{"compound": "Sn3Ge8Si", "space_group": "P3m1", "system": "P substituting for Ge (site 4 of 8), 1 in 24", "method": "OFR2", "remark": "doubtful: it includes the strain energy of another functional's geometry", "substitutional energy [eV]": 0.09}
{"compound": "Hf3Rh2CuGaAl2", "space_group": "Cm, No. 8", "system": "Sn_{Al}, 1 in 6", "method": "HSE06", "remark": "doubtful: it includes the strain energy of another functional's geometry", "substitutional energy [eV]": 0.46}
{"compound": "CsBrF6", "space_group": "R-3m, No. 166", "system": "Cl_{Br}, 1 in 4", "method": "HSE06", "remark": "doubtful: it includes the strain energy of another functional's geometry", "substitutional energy [eV]": 2.81}
{"compound": "In4Al3As7", "space_group": "Imm2, No. 44", "system": "S_{As} (next to 3 Al and 1 In), 1 in 14", "method": "GGA-PBEsol", "substitutional energy [eV]": 0.01}
{"compound": "NbSn3S7Se", "space_group": "P3m1, No. 156", "system": "Ga_{Sn} (site 3 of 3), 1 in 9", "method": "PET-OMAD-S (machine-learned potential)", "remark": "doubtful: it includes the strain energy of another functional's geometry", "substitutional energy [eV]": 0.62}
{"compound": "Hf2TaS4Se2", "space_group": "P-3m1", "system": "Bi substituting for S (site 2 of 2), 1 in 16", "method": "vdW-DF-C09", "remark": "doubtful: it includes the strain energy of another functional's geometry", "substitutional energy [eV]": 3.62}
{"compound": "CoCu7", "space_group": "P2/m, No. 10", "system": "Au_{Cu} (site 4 of 5), 1 in 28", "method": "r²SCAN", "substitutional energy [eV]": 0.02}
{"compound": "ordered Cd0.6Hg0.4Se0.8Te0.2", "space_group": "P1, No. 1", "system": "Ag_{Hg} (next to 2 Se and 2 Te), 1 in 6", "method": "HSE06", "remark": "doubtful: it includes the strain energy of another functional's geometry", "substitutional energy [eV]": 0.98}
{"compound": "Co7Ag", "space_group": "P1, No. 1", "system": "Au_{Ag}, 1 in 4", "method": "MACE-MPA-0 (machine-learned potential)", "substitutional energy [eV]": -0.52}
{"compound": "TaNiSi", "space_group": "R-3m, No. 166", "system": "Zn_{Si}, 1 in 8", "method": "r²SCAN", "substitutional energy [eV]": 1.03}
{"compound": "Ti3Nb3Ge4", "space_group": "C2, No. 5", "system": "Sn_{Ge} (site 2 of 3), 1 in 12", "method": "r²SCAN", "substitutional energy [eV]": 1.55}
{"compound": "MgScNiCu", "space_group": "F-43m, No. 216", "system": "Cd_{Sc}, 1 in 8", "method": "r2SCAN+rVV10", "substitutional energy [eV]": 1.11}
{"compound": "Ni2VPO7", "space_group": "Cm, No. 8", "system": "Au_{Ni}, 1 in 6", "method": "HSE06", "substitutional energy [eV]": 4.32}
{"compound": "TiIrCuAl", "space_group": "F-43m, No. 216", "system": "Co_{Ir}, 1 in 8", "method": "PET-OMat-S (machine-learned potential)", "substitutional energy [eV]": 1.04}
{"compound": "parkerite-type Ni3Bi2Se2", "system": "Pd_{Ni} (site 1 of 3), 1 in 12", "method": "GGA-PBEsol", "substitutional energy [eV]": -0.21}
{"compound": "V6RhSi", "space_group": "Pm-3, No. 200", "system": "As_{Si}, 1 in 4", "method": "r²SCAN", "substitutional energy [eV]": 0.23}
{"compound": "KLi2As", "space_group": "R-3m, No. 166", "system": "Ge_{As}, 1 in 16", "method": "r²SCAN", "substitutional energy [eV]": 2.60}
{"compound": "TaSiTe", "space_group": "P4/nmm", "system": "Se substituting for Te, 1 in 8", "method": "TPSS", "remark": "doubtful: it includes the strain energy of another functional's geometry", "substitutional energy [eV]": -0.59}
{"compound": "Ba2Sr3Ga5Sn", "space_group": "P-6m2", "system": "Sb substituting for Sn, 1 in 4", "method": "OFR2", "remark": "doubtful: it includes the strain energy of another functional's geometry", "substitutional energy [eV]": -0.81}
{"compound": "ordered Ge0.375Si0.625", "space_group": "P2/m, No. 10", "system": "Sb_{Si} (site 3 of 5), 1 in 20", "method": "SevenNet-0 (machine-learned potential)", "substitutional energy [eV]": 0.44}
{"compound": "Zr5Si3", "space_group": "P-31m, No. 162", "system": "Ge_{Si}, 1 in 18", "method": "r²SCAN", "substitutional energy [eV]": -0.02}
{"compound": "alpha-PbO2-type GeO2", "space_group": "Pbcn", "system": "Co substituting for Ge, 1 in 8", "method": "r²SCAN", "substitutional energy [eV]": 3.33}
{"compound": "RhNi2Al3", "space_group": "P4/mmm, No. 123", "system": "Li_{Ni}, 1 in 8", "method": "GGA-PBEsol", "substitutional energy [eV]": 0.94}
{"compound": "A15 Nb3Pt", "space_group": "Pm-3n", "system": "Y substituting for Pt, 1 in 8", "method": "r2SCAN+D3(BJ)-ATM", "substitutional energy [eV]": 3.87}
{"compound": "Sc3In2Te6", "space_group": "C2/m, No. 12", "system": "Bi_{In}, 1 in 6", "method": "SevenNet-l3i5 (machine-learned potential)", "substitutional energy [eV]": 0.59}
{"compound": "BaMg8Al4", "space_group": "I4/mmm, No. 139", "system": "Au_{Mg} (10-fold site), 1 in 32", "method": "HSE06", "remark": "doubtful", "substitutional energy [eV]": -1.16}
{"compound": "blue gold (AuIn2)", "system": "Y_{Au}, 1 in 8", "method": "AM05", "remark": "doubtful: it includes the strain energy of another functional's geometry", "substitutional energy [eV]": 1.46}
{"compound": "ordered Ga0.375Al0.625As", "space_group": "Pm, No. 6", "system": "Si_{Al} (site 2 of 5), 1 in 10", "method": "MS-PBEl", "remark": "doubtful: it includes the strain energy of another functional's geometry", "substitutional energy [eV]": 2.09}
{"compound": "layered LiNbO2", "system": "Cu_{Nb}, 1 in 8", "method": "LDA", "remark": "doubtful: it includes the strain energy of another functional's geometry", "substitutional energy [eV]": 5.31}
{"compound": "Ag3PSe4", "space_group": "Pmn21", "system": "Bi substituting for P, 1 in 4", "method": "r²SCAN", "substitutional energy [eV]": 0.69}
{"compound": "In3BN4", "space_group": "P-43m, No. 215", "system": "Be_{B}, 1 in 8", "method": "vdW-DF3-opt2", "remark": "doubtful: it includes the strain energy of another functional's geometry", "substitutional energy [eV]": 0.05}
{"compound": "TaNb3C4", "space_group": "Pm-3m", "system": "V substituting for Ta, 1 in 4", "method": "GGA-PBEsol", "remark": "doubtful", "substitutional energy [eV]": 0.74}